Computed values

MS0 run on AgTeO3 (P2_1/m), substitutional bismuth impurity at the tellurium site (6-fold site), 1 in 8 finished: total magnetization of the cell = 0.999 μ_B, maximum spin magnetic moment on a single atom = 0.372 μ_B
LDA run on trigonal GST147, substitutional rhenium impurity at the antimony site (site 1 of 2), 1 in 12 (remark: doubtful) finished: total magnetization of the cell = 0.445 μ_B, maximum spin magnetic moment on a single atom = 0.168 μ_B
r2SCAN run on B6P2AsSb3 (P3m1), neutral vacancy on the antimony sublattice (site 1 of 3), 48-atom cell finished: total magnetization of the cell = 1 μ_B, maximum spin magnetic moment on a single atom = 0.388 μ_B
r2SCAN run on α-quartz germanium oxide (P3_121), substitutional nickel impurity at the germanium site, 1 in 9 finished: total magnetization of the cell = 4 μ_B, maximum spin magnetic moment on a single atom = 2.096 μ_B
mTASK run on wolframite-type nickel(II) molybdate, substitutional chromium impurity at the nickel site, 1 in 4 (remark: not the ground state; doubtful: the moment doesn't fit the electron count, so bands are partly filled on this k-mesh) finished: total magnetization of the cell = 8.687 μ_B, maximum spin magnetic moment on a single atom = 3.139 μ_B
PBEsol run on FeBiLa2O6 (R3), neutral copper at an interstitial site, 30-atom cell finished: total magnetization of the cell = 14 μ_B, maximum spin magnetic moment on a single atom = 3.841 μ_B
vdW-DF run on Mg2SrH6 (P4/mmm), neutral vacancy on the hydrogen sublattice (site 3 of 3), 72-atom cell (remark: doubtful: a missing or small moment may come from starting with too little spin, or none) finished: total magnetization of the cell = 0.000 μ_B, maximum spin magnetic moment on a single atom = 0.000 μ_B
PBEsol run on stannite-type AZTS, substitutional iron impurity at the tin site, 1 in 4 finished: total magnetization of the cell = 4 μ_B, maximum spin magnetic moment on a single atom = 3.087 μ_B
PBEsol run on β-CuCNS (P6_3mc), substitutional chromium impurity at the copper site, 1 in 8 finished: total magnetization of the cell = 5.002 μ_B, maximum spin magnetic moment on a single atom = 3.778 μ_B
r2SCAN+D3(BJ) run on ordered InP0.6As0.2Sb0.2 (Cm), neutral vacancy on the indium sublattice (next to 2 As, 1 P and 1 Sb), 30-atom cell finished: total magnetization of the cell = 1 μ_B, maximum spin magnetic moment on a single atom = 0.170 μ_B
r2SCAN run on LaYO3 (P-6m2), N substituting for O, 1 in 18 finished: total magnetization of the cell = 1 μ_B, maximum spin magnetic moment on a single atom = 0.757 μ_B
r2SCAN+D3(BJ) run on BaMgO2 (P4/nmm), H substituting for O (6-fold site), 1 in 16 (remark: doubtful) finished: total magnetization of the cell = 0.000 μ_B, maximum spin magnetic moment on a single atom = 0.000 μ_B
LDA run on wolframite-type scandium orthotantalate, substitutional palladium impurity at the scandium site, 1 in 4 finished: total magnetization of the cell = 1 μ_B, maximum spin magnetic moment on a single atom = 0.538 μ_B
r2SCAN+rVV10 run on paraelectric SnPS3, substitutional selenium impurity at the phosphorus site, 1 in 8 finished: total magnetization of the cell = 1 μ_B, maximum spin magnetic moment on a single atom = 0.426 μ_B
r2SCAN run on ordered Mg0.5Zn0.5O (P-42_1m), neutral vacancy on the zinc sublattice (site 1 of 2), 32-atom cell (remark: doubtful) finished: total magnetization of the cell = 0.000 μ_B
PBEsol+U run on cotunnite hafnium dioxide, substitutional gadolinium impurity at the hafnium site, 25% Gd finished: total magnetization of the cell = 6 μ_B, maximum spin magnetic moment on a single atom = 6.837 μ_B